Simulation summary

1. orthorhombic LiAlF4 (lithium tetrafluoroaluminate) in Cmc21: r2SCAN mean atomic volume 10.8 Å^3/atom
2. KBeB3N4 in Pmc21: r2SCAN mean atomic volume 13.5 Å^3/atom